r²SCAN+rVV10 gives BiIn2Se4 (I4/m) an average volume of bismuth atoms by Bader partitioning of 34.4 Å^3, an average volume of indium atoms by Bader partitioning of 19.2 Å^3 and an average volume of selenium atoms by Bader partitioning of 33.7 Å^3. DFT (r2SCAN) predicts that SrLaPt4 (F-43m) has an average volume of strontium atoms by Bader partitioning of 16.2 Å^3, an average volume of lanthanum atoms by Bader partitioning of 20.1 Å^3 and an average volume of platinum atoms by Bader partitioning of 20.8 Å^3. r²SCAN+rVV10 predicts that Rb3NpSb2Te6 (C2/m) has an average volume of rubidium atoms by Bader partitioning of 30.1 Å^3, an average volume of neptunium atoms by Bader partitioning of 24.5 Å^3, an average volume of antimony atoms by Bader partitioning of 25.6 Å^3 and an average volume of tellurium atoms by Bader partitioning of 47.5 Å^3. DFT (r2SCAN) predicts that Y4GaSn3 (Pmm2) has an average volume of yttrium atoms by Bader partitioning of 18.2 Å^3, an average volume of gallium atoms by Bader partitioning of 30.9 Å^3 and an average volume of tin atoms by Bader partitioning of 36.5 Å^3. DFT (r2SCAN) predicts that Sc4N (C2/c) has an average volume of scandium atoms by Bader partitioning of 20.8 Å^3 and an average volume of nitrogen atoms by Bader partitioning of 15.9 Å^3. DFT (r2SCAN) gives Sr2CoN2 (I4/mmm) an average volume of strontium atoms by Bader partitioning of 18.2 Å^3, an average volume of cobalt atoms by Bader partitioning of 19.9 Å^3 and an average volume of nitrogen atoms by Bader partitioning of 18.2 Å^3. r²SCAN+rVV10 gives BaYSe2 (R-3m) an average volume of barium atoms by Bader partitioning of 27.8 Å^3, an average volume of yttrium atoms by Bader partitioning of 16.4 Å^3 and an average volume of selenium atoms by Bader partitioning of 35.2 Å^3. r²SCAN+rVV10 gives PtTeS (C2/m) an average volume of platinum atoms by Bader partitioning of 18.7 Å^3, an average volume of tellurium atoms by Bader partitioning of 25.5 Å^3 and an average volume of sulfur atoms by Bader partitioning of 20.7 Å^3. DFT (r2SCAN) predicts that Ca2Zn5Si (Cmcm) has an average volume of calcium atoms by Bader partitioning of 13.9 Å^3, an average volume of zinc atoms by Bader partitioning of 19.0 Å^3 and an average volume of silicon atoms by Bader partitioning of 29.0 Å^3. DFT (r2SCAN) predicts that Fe3CoP2 (Pmc21) has an average volume of iron atoms by Bader partitioning of 9.7 Å^3, an average volume of cobalt atoms by Bader partitioning of 10.2 Å^3 and an average volume of phosphorus atoms by Bader partitioning of 13.1 Å^3. DFT (r2SCAN) gives Dy11Ni4In9 (Cmmm) an average volume of dysprosium atoms by Bader partitioning of 18.6 Å^3, an average volume of nickel atoms by Bader partitioning of 20.6 Å^3 and an average volume of indium atoms by Bader partitioning of 30.2 Å^3. DFT (r2SCAN) predicts that CaRh4O8 (R-3m) has an average volume of calcium atoms by Bader partitioning of 12.5 Å^3, an average volume of rhodium atoms by Bader partitioning of 11.9 Å^3 and an average volume of oxygen atoms by Bader partitioning of 13.5 Å^3.